Relaxed structures from a DFT study of Ge on Si's site at the C core of the Frank partial of vacancy type in SiC (P63mc)

They can include metastable forms and reference structures, such as a clean host or a free molecule. Learned potentials proposed many of the starting structures, and made any amorphous part.

The defect in the dipole's cell (C360GeSi359), relaxed in r2SCAN:
720
Lattice="15.9459 -19.0004 0.0069 16.0182 19.0004 0.1043 0 0 12.3107" pbc="T T T"
C 15.898 -14.164 0.018
Si 17.694 -13.536 0.043
C 17.711 -11.62 0.05
Si 15.938 -10.964 0.032
C 15.942 -9.072 0.037
Si 12.589 -3.366 0.049
Si 3.45 0.321 0.021
C 3.547 2.272 0.038
Si 21.258 -10.861 0.072
C 21.257 -8.979 0.068
Si 19.477 -8.421 0.059
Si 24.803 -8.037 0.073
C 19.491 -6.537 0.068
Si 15.998 -5.932 0.051
Si 21.245 -5.858 0.076
C 16.055 -4.063 0.073
C 21.264 -3.994 0.089
Si 17.814 -3.436 0.09
C 17.892 -1.564 0.123
C 12.743 -1.538 0.107
Si 11.041 -0.917 0.116
Si 16.155 -0.939 0.115
Si 21.366 -0.911 0.14
C 11.034 0.881 0.147
C 16.127 0.926 0.142
Si 14.39 1.541 0.131
C 8.955 2.834 0.115
Si 5.341 3.038 0.079
C 14.285 3.401 0.118
C 19.483 3.423 0.137
Si 10.719 3.729 0.114
Si 21.24 3.991 0.138
Si 16.025 4.054 0.121
C 5.343 4.955 0.066
C 10.676 5.59 0.101
Si 7.103 5.769 0.087
C 16.003 5.928 0.107
C 21.267 5.85 0.104
Si 12.45 6.367 0.101
Si 17.765 6.574 0.106
C 7.122 7.669 0.078
C 12.466 8.246 0.09
C 17.767 8.467 0.09
Si 10.659 8.68 0.085
Si 15.991 9.08 0.088
C 10.666 10.561 0.071
Si 9.222 0.976 0.189
Si 19.536 1.553 0.195
C 21.272 0.918 0.286
C 8.059 -3.392 1.347
Si 8.011 -5.269 1.435
Ge 6.122 0.45 1.357
C 25.253 0.463 1.358
C 16.754 -16.74 1.546
C 13.222 -14.039 1.531
C 9.727 -11.111 1.523
Si 13.284 -10.83 1.548
C 7.95 -8.407 1.496
Si 11.526 -8.171 1.529
C 11.55 -6.295 1.528
C 6.189 -5.676 1.487
Si 9.869 -3.081 1.535
C 2.63 -2.895 1.487
Si 4.463 -2.285 1.485
Si 24.233 -1.103 1.543
Si 0.746 0.333 1.523
Si 27.174 0.53 1.505
C 18.596 -14.173 1.586
Si 15.018 -13.484 1.554
Si 20.376 -13.464 1.616
C 15.039 -11.568 1.566
C 20.39 -11.549 1.611
Si 18.598 -10.974 1.593
C 18.601 -9.08 1.594
C 13.276 -8.942 1.553
C 23.929 -8.741 1.612
Si 16.834 -8.451 1.581
Si 22.123 -8.294 1.609
C 16.858 -6.565 1.591
C 22.127 -6.428 1.613
Si 13.363 -5.851 1.564
Si 18.621 -5.931 1.607
Si 23.874 -5.706 1.606
C 18.662 -4.06 1.626
C 13.435 -4.003 1.589
C 23.851 -3.887 1.601
Si 15.211 -3.427 1.613
Si 20.409 -3.4 1.634
Si 25.504 -2.975 1.6
C 29.109 -2.935 1.588
C 15.31 -1.562 1.649
Si 13.587 -0.934 1.647
C 4.315 -0.355 1.565
C 30.864 -0.303 1.596
C 6.278 2.496 1.633
C 27.352 2.519 1.589
Si 2.629 2.905 1.573
Si 29.171 3.027 1.615
Si 8.011 3.331 1.648
Si 23.867 3.798 1.582
C 8.021 5.231 1.631
C 23.924 5.642 1.595
C 13.363 5.831 1.643
C 18.633 5.933 1.648
Si 25.745 5.996 1.614
Si 9.768 6.097 1.637
Si 15.119 6.534 1.643
Si 20.409 6.51 1.64
C 9.796 7.979 1.626
Si 7.981 8.383 1.617
C 15.122 8.42 1.63
C 20.415 8.392 1.623
Si 23.99 8.711 1.609
Si 13.328 8.938 1.626
Si 18.656 9.084 1.626
C 13.322 10.838 1.612
C 18.649 10.985 1.614
Si 11.515 11.297 1.608
Si 22.211 11.414 1.607
Si 16.864 11.638 1.612
C 11.501 13.212 1.598
C 16.85 13.559 1.601
Si 13.223 14.087 1.595
Si 18.651 14.184 1.6
Si 14.967 16.756 1.59
C 20.502 -1.541 1.671
C 10.042 -1.245 1.666
Si 18.744 -0.935 1.668
C 13.569 0.912 1.668
C 18.695 0.929 1.721
Si 11.827 1.484 1.677
Si 16.957 1.561 1.686
C 11.665 3.301 1.654
C 16.887 3.437 1.664
C 22.082 3.36 1.682
Si 13.4 3.98 1.654
Si 18.634 4.057 1.671
C 8.812 -0.226 1.756
Si 22.162 1.516 1.865
C 7.482 -0.767 2.039
Si 7.246 -2.51 2.83
Si 24.47 1.275 2.841
Si 8.861 -7.881 3.032
C 8.867 -5.999 2.995
Si 5.345 -4.928 3.025
C 5.384 -2.965 3.001
C 14.021 -16.69 3.051
Si 15.849 -16.088 3.08
C 15.898 -14.163 3.095
Si 17.693 -13.536 3.121
Si 12.372 -13.302 3.069
C 17.711 -11.62 3.128
C 12.381 -11.393 3.083
Si 15.937 -10.964 3.11
Si 10.636 -10.585 3.065
C 15.942 -9.072 3.114
C 21.257 -8.978 3.146
C 10.612 -8.701 3.064
Si 14.187 -8.375 3.097
Si 19.477 -8.421 3.137
C 14.217 -6.5 3.106
C 19.491 -6.537 3.146
C 24.806 -6.167 3.145
Si 15.998 -5.932 3.129
Si 10.691 -5.613 3.062
Si 26.527 -5.269 3.144
C 10.763 -3.756 3.079
Si 12.59 -3.366 3.126
Si 23 -3.313 3.138
C 26.496 -3.34 3.138
Si 28.157 -2.335 3.121
C 23.162 -1.417 3.112
C 1.669 -0.308 3.069
C 28.044 -0.272 3.071
Si 3.503 0.331 3.108
Si 29.935 0.356 3.124
C 3.551 2.271 3.116
C 24.686 3.092 3.103
Si 26.532 3.321 3.133
Si 23.066 6.325 3.143
C 23.072 8.195 3.147
C 10.666 10.561 3.149
C 21.31 10.846 3.148
Si 14.179 11.552 3.149
C 14.153 13.493 3.136
C 19.55 13.524 3.139
Si 15.937 14.192 3.138
C 15.902 16.121 3.131
Si 17.727 16.763 3.138
Si 21.258 -10.86 3.151
Si 24.803 -8.037 3.151
Si 21.245 -5.858 3.153
C 16.055 -4.063 3.152
C 21.264 -3.994 3.167
Si 17.813 -3.436 3.168
C 17.892 -1.564 3.201
C 12.747 -1.538 3.183
Si 11.048 -0.912 3.19
Si 16.154 -0.94 3.194
Si 21.366 -0.911 3.217
C 11.051 0.886 3.22
C 16.125 0.926 3.22
Si 14.387 1.54 3.21
C 8.962 2.842 3.191
Si 5.349 3 3.164
C 14.284 3.401 3.196
C 19.484 3.423 3.214
Si 10.721 3.732 3.192
Si 21.24 3.991 3.216
Si 16.024 4.054 3.199
C 5.345 4.941 3.157
C 26.592 5.241 3.153
C 10.678 5.592 3.178
Si 7.099 5.765 3.167
C 16.003 5.928 3.185
C 21.267 5.85 3.182
Si 12.451 6.367 3.179
Si 17.765 6.574 3.184
C 7.121 7.668 3.157
C 12.466 8.247 3.168
C 17.767 8.467 3.168
Si 10.659 8.68 3.163
Si 21.321 8.957 3.158
Si 15.991 9.08 3.166
C 15.979 10.983 3.154
Si 19.55 11.599 3.15
Si 9.244 0.995 3.27
Si 19.537 1.553 3.273
C 21.272 0.918 3.364
C 8.065 -3.416 4.416
C 25.253 0.463 4.436
Si 8.012 -5.279 4.515
C 16.753 -16.74 4.622
C 13.222 -14.039 4.609
Si 15.018 -13.484 4.632
C 15.039 -11.568 4.644
C 9.727 -11.111 4.6
Si 13.284 -10.83 4.626
C 13.276 -8.942 4.63
C 7.95 -8.406 4.574
Si 11.526 -8.17 4.608
C 11.549 -6.295 4.607
Si 13.362 -5.851 4.643
C 6.188 -5.678 4.565
Si 9.869 -3.08 4.608
C 2.641 -2.881 4.566
Si 4.482 -2.271 4.558
Si 24.233 -1.103 4.621
Si 0.741 0.334 4.594
Si 27.174 0.53 4.583
Si 2.628 2.905 4.646
C 18.595 -14.172 4.664
Si 20.374 -13.46 4.689
C 20.389 -11.547 4.688
Si 18.597 -10.973 4.671
C 18.6 -9.08 4.672
C 23.929 -8.742 4.69
Si 16.834 -8.451 4.659
Si 22.124 -8.294 4.687
C 16.858 -6.565 4.669
C 22.127 -6.428 4.691
Si 18.621 -5.931 4.685
Si 23.874 -5.706 4.684
C 18.662 -4.06 4.704
C 13.434 -4.003 4.668
C 23.851 -3.887 4.679
Si 15.21 -3.427 4.692
Si 20.409 -3.4 4.712
Si 25.504 -2.975 4.678
C 29.108 -2.935 4.665
C 15.308 -1.561 4.729
C 20.502 -1.541 4.749
C 10.048 -1.241 4.734
Si 13.583 -0.934 4.728
Si 18.745 -0.935 4.746
C 4.415 -0.316 4.65
C 30.861 -0.303 4.672
C 6.288 2.404 4.705
C 27.352 2.519 4.667
Si 29.171 3.027 4.693
Si 8.01 3.314 4.724
C 11.664 3.3 4.734
C 16.888 3.437 4.741
Si 23.867 3.798 4.66
Si 13.4 3.979 4.733
Si 18.634 4.057 4.748
C 8.016 5.221 4.709
C 23.924 5.642 4.672
C 13.362 5.831 4.72
C 18.633 5.933 4.726
Si 25.745 5.996 4.692
Si 9.767 6.093 4.714
Si 15.119 6.533 4.721
Si 20.409 6.511 4.718
C 9.795 7.977 4.703
Si 7.981 8.382 4.694
C 15.121 8.42 4.708
C 20.415 8.393 4.7
Si 23.991 8.711 4.687
Si 13.328 8.938 4.704
Si 18.657 9.085 4.703
C 13.322 10.838 4.69
C 18.649 10.985 4.691
Si 11.515 11.297 4.686
Si 22.21 11.413 4.685
Si 16.866 11.64 4.69
C 11.501 13.212 4.676
C 16.854 13.564 4.679
Si 13.222 14.087 4.672
Si 18.657 14.191 4.677
Si 14.967 16.757 4.667
C 8.834 -0.204 4.789
C 13.567 0.912 4.75
C 18.695 0.929 4.799
Si 11.824 1.484 4.759
Si 16.958 1.561 4.764
C 22.082 3.36 4.76
C 7.486 -0.754 4.924
Si 22.162 1.516 4.943
Si 6.11 0.476 5.102
Si 7.254 -2.54 5.874
Si 24.47 1.275 5.919
C 14.021 -16.69 6.129
Si 12.372 -13.302 6.147
Si 10.636 -10.585 6.142
C 10.611 -8.701 6.142
Si 8.86 -7.88 6.112
C 8.866 -5.998 6.077
Si 10.69 -5.611 6.14
Si 5.345 -4.93 6.102
C 5.388 -2.964 6.075
C 1.654 -0.311 6.136
C 28.045 -0.272 6.149
Si 15.85 -16.088 6.158
C 15.898 -14.164 6.173
Si 17.693 -13.536 6.198
C 17.711 -11.62 6.205
C 12.381 -11.392 6.161
Si 15.937 -10.964 6.188
Si 21.258 -10.862 6.229
C 15.942 -9.072 6.192
C 21.257 -8.979 6.224
Si 14.187 -8.375 6.175
Si 19.477 -8.422 6.215
Si 24.803 -8.037 6.228
C 14.217 -6.5 6.183
C 19.491 -6.537 6.223
C 24.807 -6.167 6.223
Si 15.998 -5.933 6.207
Si 21.245 -5.858 6.231
Si 26.528 -5.268 6.221
C 16.055 -4.063 6.229
C 21.264 -3.994 6.245
C 10.759 -3.751 6.158
Si 12.587 -3.366 6.205
Si 17.814 -3.436 6.245
Si 23 -3.313 6.216
C 26.497 -3.34 6.216
Si 28.158 -2.334 6.199
C 23.162 -1.417 6.19
Si 3.464 0.325 6.178
Si 29.938 0.357 6.202
C 3.546 2.273 6.192
Si 5.344 3.021 6.235
C 24.685 3.092 6.181
Si 26.532 3.321 6.211
C 5.345 4.945 6.226
C 26.592 5.241 6.231
Si 7.102 5.764 6.243
Si 23.066 6.325 6.221
C 7.122 7.666 6.234
C 12.466 8.246 6.245
C 23.072 8.195 6.225
C 17.767 8.468 6.245
Si 10.659 8.679 6.24
Si 21.321 8.957 6.236
Si 15.992 9.08 6.244
C 10.666 10.56 6.227
C 21.311 10.847 6.226
C 15.979 10.984 6.231
Si 14.179 11.552 6.226
Si 19.55 11.599 6.228
C 14.153 13.494 6.214
C 19.551 13.525 6.217
Si 15.937 14.192 6.215
C 15.902 16.121 6.207
Si 17.725 16.76 6.214
C 17.893 -1.564 6.278
C 12.739 -1.537 6.264
Si 11.035 -0.915 6.273
Si 16.155 -0.939 6.271
Si 21.366 -0.911 6.295
C 11.034 0.882 6.303
C 16.127 0.927 6.298
Si 9.221 0.978 6.342
Si 14.39 1.541 6.287
C 8.955 2.834 6.268
C 14.285 3.401 6.273
C 19.484 3.423 6.292
Si 10.718 3.729 6.269
Si 21.24 3.991 6.293
Si 16.025 4.054 6.277
C 10.675 5.59 6.256
C 16.003 5.928 6.263
C 21.267 5.85 6.259
Si 12.45 6.367 6.257
Si 17.765 6.574 6.262
C 21.272 0.918 6.442
Si 19.536 1.553 6.351
C 8.054 -3.383 7.502
Si 6.108 0.452 7.519
C 25.253 0.463 7.513
C 6.188 -5.674 7.643
Si 8.008 -5.263 7.592
C 2.638 -2.885 7.642
Si 4.476 -2.272 7.638
C 16.754 -16.74 7.701
C 18.596 -14.173 7.742
C 13.221 -14.039 7.687
Si 15.018 -13.483 7.709
C 15.038 -11.568 7.722
C 9.727 -11.11 7.678
Si 18.598 -10.975 7.748
Si 13.284 -10.83 7.704
C 18.601 -9.081 7.749
C 13.276 -8.942 7.708
Si 16.834 -8.451 7.736
C 7.949 -8.407 7.651
Si 11.526 -8.17 7.685
C 16.858 -6.565 7.746
C 11.549 -6.294 7.684
Si 13.362 -5.851 7.72
C 13.434 -4.003 7.744
Si 9.862 -3.075 7.69
C 29.109 -2.934 7.743
Si 24.233 -1.103 7.698
C 4.373 -0.325 7.721
Si 0.749 0.334 7.677
Si 27.174 0.53 7.66
C 27.352 2.519 7.744
Si 2.629 2.905 7.727
Si 23.867 3.798 7.738
Si 13.223 14.087 7.75
Si 14.969 16.757 7.745
Si 20.377 -13.468 7.771
C 20.39 -11.552 7.766
C 23.929 -8.742 7.768
Si 22.124 -8.294 7.764
C 22.127 -6.428 7.768
Si 18.621 -5.931 7.763
Si 23.874 -5.706 7.762
C 18.662 -4.06 7.781
C 23.851 -3.887 7.757
Si 15.21 -3.427 7.769
Si 20.409 -3.4 7.789
Si 25.504 -2.975 7.755
C 15.309 -1.561 7.805
C 20.502 -1.541 7.826
C 10.022 -1.238 7.82
Si 13.585 -0.933 7.803
Si 18.745 -0.935 7.824
C 30.866 -0.303 7.751
C 13.568 0.912 7.824
Si 11.826 1.485 7.832
Si 16.958 1.561 7.842
C 6.276 2.42 7.788
Si 29.171 3.027 7.771
Si 8.004 3.313 7.802
C 11.664 3.301 7.81
C 16.888 3.437 7.819
C 22.082 3.36 7.838
Si 13.4 3.98 7.81
Si 18.634 4.057 7.826
C 8.016 5.22 7.787
C 23.924 5.642 7.75
C 13.362 5.831 7.798
C 18.633 5.933 7.804
Si 25.745 5.996 7.77
Si 9.766 6.092 7.792
Si 15.119 6.534 7.798
Si 20.409 6.511 7.796
C 9.795 7.976 7.781
Si 7.981 8.381 7.772
C 15.121 8.42 7.785
C 20.415 8.392 7.778
Si 23.99 8.711 7.765
Si 13.328 8.938 7.782
Si 18.657 9.085 7.781
C 13.322 10.838 7.768
C 18.649 10.986 7.769
Si 11.515 11.297 7.763
Si 22.211 11.415 7.763
Si 16.866 11.64 7.767
C 11.501 13.212 7.754
C 16.853 13.563 7.756
Si 18.655 14.19 7.755
C 8.788 -0.206 7.908
C 18.695 0.929 7.877
Si 22.162 1.517 8.021
C 7.431 -0.721 8.166
Si 7.236 -2.486 8.974
Si 24.47 1.275 8.997
C 8.866 -5.997 9.149
C 14.021 -16.69 9.206
Si 15.849 -16.088 9.235
Si 12.372 -13.302 9.225
C 12.381 -11.392 9.238
Si 10.636 -10.584 9.22
C 10.611 -8.7 9.219
Si 8.86 -7.88 9.187
Si 10.69 -5.611 9.216
Si 5.345 -4.925 9.18
C 10.76 -3.753 9.233
C 5.383 -2.962 9.157
C 1.677 -0.307 9.22
C 28.044 -0.272 9.225
C 15.897 -14.163 9.251
Si 17.692 -13.536 9.276
C 17.711 -11.62 9.283
Si 15.937 -10.964 9.265
Si 21.259 -10.861 9.305
C 15.942 -9.072 9.27
C 21.258 -8.979 9.301
Si 14.187 -8.375 9.252
Si 19.477 -8.422 9.292
Si 24.803 -8.037 9.306
C 14.217 -6.5 9.261
C 19.492 -6.537 9.301
C 24.807 -6.167 9.3
Si 15.998 -5.932 9.285
Si 21.245 -5.858 9.309
Si 26.527 -5.268 9.299
C 16.055 -4.063 9.307
C 21.264 -3.994 9.322
Si 12.588 -3.365 9.281
Si 17.813 -3.436 9.323
Si 23 -3.313 9.294
C 26.497 -3.34 9.293
Si 28.157 -2.335 9.276
C 12.742 -1.537 9.337
C 23.162 -1.417 9.267
Si 11.041 -0.911 9.342
Si 16.154 -0.939 9.349
Si 3.511 0.335 9.258
Si 29.935 0.357 9.278
C 3.55 2.272 9.271
C 8.958 2.84 9.347
Si 5.35 2.987 9.314
C 24.685 3.092 9.258
Si 26.532 3.321 9.289
Si 10.719 3.731 9.347
C 5.347 4.931 9.308
C 26.592 5.241 9.308
C 10.676 5.591 9.333
Si 7.1 5.761 9.321
C 16.003 5.928 9.34
C 21.267 5.85 9.337
Si 23.066 6.325 9.298
Si 12.45 6.367 9.334
Si 17.765 6.574 9.339
C 7.122 7.665 9.311
C 12.466 8.246 9.323
C 23.072 8.195 9.302
C 17.767 8.467 9.323
Si 10.659 8.679 9.318
Si 21.321 8.957 9.313
Si 15.991 9.08 9.321
C 10.666 10.56 9.304
C 21.311 10.847 9.303
C 15.979 10.984 9.308
Si 14.18 11.552 9.304
Si 19.551 11.6 9.305
C 14.154 13.494 9.291
C 19.551 13.525 9.294
Si 15.938 14.193 9.293
C 15.904 16.122 9.286
Si 17.73 16.765 9.292
C 17.892 -1.564 9.356
Si 21.366 -0.911 9.373
C 11.047 0.886 9.374
C 16.125 0.927 9.376
Si 9.239 0.994 9.42
Si 14.387 1.541 9.365
Si 19.537 1.553 9.428
C 14.283 3.401 9.351
C 19.484 3.423 9.37
Si 21.24 3.991 9.371
Si 16.024 4.054 9.355
C 21.272 0.918 9.519
C 8.063 -3.41 10.568
C 25.253 0.463 10.591
C 7.95 -8.406 10.728
C 6.188 -5.677 10.72
Si 8.011 -5.275 10.668
C 2.64 -2.881 10.722
Si 4.481 -2.272 10.714
Si 0.741 0.334 10.745
Si 27.174 0.53 10.738
C 16.753 -16.74 10.777
C 18.595 -14.172 10.818
C 13.222 -14.039 10.764
Si 15.018 -13.484 10.787
Si 20.374 -13.46 10.839
C 15.039 -11.568 10.799
C 20.389 -11.547 10.84
C 9.727 -11.11 10.756
Si 18.597 -10.973 10.825
Si 13.284 -10.83 10.781
C 18.601 -9.08 10.827
C 13.276 -8.942 10.785
C 23.929 -8.742 10.845
Si 16.834 -8.451 10.814
Si 22.124 -8.294 10.842
Si 11.526 -8.17 10.762
C 16.858 -6.565 10.824
C 22.127 -6.428 10.846
C 11.549 -6.294 10.761
Si 13.362 -5.851 10.797
Si 18.621 -5.931 10.84
Si 23.874 -5.706 10.839
C 13.434 -4.002 10.822
C 23.851 -3.887 10.834
Si 15.21 -3.427 10.846
Si 9.868 -3.08 10.763
Si 25.504 -2.975 10.833
C 29.108 -2.935 10.82
Si 24.233 -1.103 10.776
C 4.414 -0.315 10.806
C 30.861 -0.303 10.825
C 27.352 2.519 10.822
Si 2.628 2.905 10.803
Si 29.171 3.027 10.848
Si 23.867 3.798 10.815
C 23.924 5.642 10.828
Si 25.745 5.996 10.847
Si 7.981 8.382 10.849
Si 23.99 8.711 10.842
C 13.322 10.838 10.845
C 18.649 10.985 10.846
Si 11.515 11.297 10.841
Si 22.21 11.414 10.84
Si 16.866 11.64 10.845
C 11.501 13.212 10.831
C 16.854 13.564 10.834
Si 13.222 14.087 10.827
Si 18.657 14.19 10.832
Si 14.967 16.757 10.822
C 18.662 -4.06 10.859
Si 20.409 -3.4 10.867
C 15.307 -1.561 10.882
C 20.502 -1.541 10.904
C 10.047 -1.242 10.891
Si 13.583 -0.934 10.88
Si 18.745 -0.935 10.901
C 8.833 -0.208 10.942
C 13.566 0.912 10.905
Si 11.823 1.483 10.913
Si 16.958 1.561 10.919
C 6.286 2.403 10.862
Si 8.011 3.314 10.881
C 11.663 3.3 10.889
C 16.888 3.437 10.896
C 22.082 3.36 10.915
Si 13.399 3.979 10.888
Si 18.634 4.057 10.904
C 8.016 5.22 10.865
C 13.362 5.831 10.876
C 18.633 5.933 10.881
Si 9.767 6.093 10.87
Si 15.119 6.533 10.876
Si 20.409 6.511 10.873
C 9.795 7.977 10.859
C 15.121 8.42 10.863
C 20.415 8.393 10.856
Si 13.328 8.938 10.859
Si 18.657 9.085 10.859
C 18.695 0.929 10.954
C 7.486 -0.752 11.084
Si 22.162 1.516 11.099
Si 6.109 0.477 11.223
Si 7.253 -2.548 12.031
Si 24.47 1.275 12.074
C 8.867 -5.999 12.229
C 5.386 -2.965 12.232
C 14.021 -16.69 12.284
Si 15.85 -16.089 12.313
Si 12.372 -13.302 12.302
C 12.381 -11.393 12.316
Si 10.636 -10.585 12.297
C 10.612 -8.701 12.297
Si 14.187 -8.375 12.33
Si 8.86 -7.881 12.266
C 14.217 -6.5 12.338
Si 10.69 -5.612 12.295
Si 5.344 -4.932 12.258
C 10.761 -3.753 12.312
C 23.162 -1.417 12.345
C 1.645 -0.313 12.288
C 28.046 -0.272 12.304
C 24.686 3.092 12.336
C 24.807 -6.167 12.378
Si 26.528 -5.268 12.376
Si 23 -3.313 12.371
C 26.497 -3.34 12.371
Si 28.157 -2.335 12.354
Si 29.938 0.357 12.357
Si 26.532 3.321 12.366
C 26.592 5.241 12.386
Si 23.066 6.325 12.376
C 23.072 8.195 12.38
Si 21.321 8.957 12.391
C 21.311 10.847 12.381
C 15.979 10.983 12.386
Si 14.179 11.552 12.382
Si 19.55 11.598 12.383
C 14.153 13.493 12.369
C 19.55 13.523 12.372
Si 15.935 14.19 12.371
C 15.899 16.119 12.363
Si 17.722 16.757 12.369
